{"compound": "(10-10) hexagonal HfPdNiAl surface", "space_group": "P6_3mc, no. 186", "system": "10.8 Å film", "method": "PBEsol", "specific surface energy [J m⁻²]": 2.5}
{"compound": "tetragonal TiNi4", "space_group": "I4/m, no. 87", "method": "MACE-MPA-0 (machine-learned potential)", "lowest Γ-point phonon frequency excluding acoustic modes (imaginary reported as negative) [1/cm]": 149.6}
{"compound": "triclinic Nb6WC2N5", "space_group": "P1, no. 1", "system": "Vac(Nb)[0] center (site 1 of 6), 28-atom cell, from the pure elements", "method": "HSE06", "remark": "doubtful: it includes the strain energy of another functional's geometry", "formation enthalpy [eV]": 4.4}
{"compound": "GaAl5PAs5", "space_group": "R3", "system": "neutral Al vacancy (site 3 of 3), 24-atom cell, from the pure elements", "method": "r2SCAN", "formation enthalpy [eV]": 4.7}
{"compound": "(10-11) rhombohedral Ni2CuGe4 surface", "space_group": "R-3m, no. 166", "system": "9.8 Å film", "method": "BEEF-vdW", "remark": "doubtful: it includes the strain energy of another functional's geometry", "specific surface energy [J m⁻²]": 0.8}
{"compound": "cubic La5Ru3Ga2", "space_group": "I2_13, no. 199", "system": "Vac(La)[0] center (16-fold site), 40-atom cell, from the pure elements", "method": "PET-OMAD-S (machine-learned potential)", "formation enthalpy [eV]": 2.9}
{"compound": "Rh2CoAl3", "space_group": "P4/mmm", "method": "r2SCAN", "remark": "without LO-TO splitting", "maximum zone-center phonon frequency (no LO-TO splitting) [1/cm]": 424}
{"compound": "RhCu4Al5", "system": "film with its surfaces parallel to the (110) planes, about 9 Å thick ({310} on the underlying cubic axes), with Ag for the outermost Cu", "method": "r2SCAN", "work function φ [eV]": 4.2}
{"compound": "tetragonal La2Pt4AuSn3", "space_group": "P-4m2, no. 115", "system": "Vac(Pt)[0] center (site 1 of 3), 30-atom cell", "method": "HSE06", "average DOS within approximately ±0.4 eV of the Fermi level [states/eV per atom]": 0.458}
{"compound": "hexagonal MgAu6In", "space_group": "P-6m2, no. 187", "system": "O(i)[0] center, 24-atom cell", "method": "r2SCAN", "average DOS within approximately ±0.4 eV of the Fermi level [states/eV per atom]": 0.272}
{"compound": "InBi2Te4", "space_group": "R-3m", "system": "sheet, 1 layer", "method": "SCAN+rVV10", "average DOS within approximately ±0.2 eV of the Fermi level [states/eV per atom]": 0.509}
{"compound": "Zr2Sc4CoBi2", "space_group": "Amm2", "method": "r2SCAN", "volume [Å3/atom]": 22}
{"compound": "Pb5MgTe3Se3", "space_group": "P4/mmm", "method": "GW (G0W0 from r²SCAN)", "calculated band-gap energy [eV]": 0.6}
{"compound": "tetragonal Sc8Fe3RuPd4", "space_group": "I4/mmm, no. 139", "method": "PBEsol", "Sc2RuPd–Sc2FePd mixing energy (P4/mmm endmembers as reference) [meV per atom]": 2.681}
{"compound": "triclinic InAl3P3As", "space_group": "P1, no. 1", "system": "Ga(Al) center (site 2 of 3), 1 in 12", "method": "r²SCAN+D3(BJ)-ATM", "calculated largest eigenvalue gap in the neighborhood of the Fermi level [eV]": 1.819, "calculated gap between the highest occupied and lowest unoccupied levels [eV]": 1.819}
{"compound": "orthorhombic Au2AgIn2", "space_group": "Pmmn, no. 59", "system": "Vac(Au)[0] center (next to 2 Ag and 6 In), 30-atom cell, from the pure elements", "method": "PBEsol", "formation enthalpy [eV]": 1.0}